Formula & Symmetry & Case & Method & V$_{avg}$ (vs. Al, lower cutoff 0.05 V) [V] & Gravimetric Al capacity (0.05 V lower cut-off) [mAh/g] & Volumetric change when discharged against aluminum to a 0.05 V cut-off [%] \\
\hline
Ca$_{4}$P$_{6}$N$_{12}$Te & I-43m, cubic & metal: Al, role: anode & r2SCAN meta-GGA & 0.65 & 2004 & 77 \\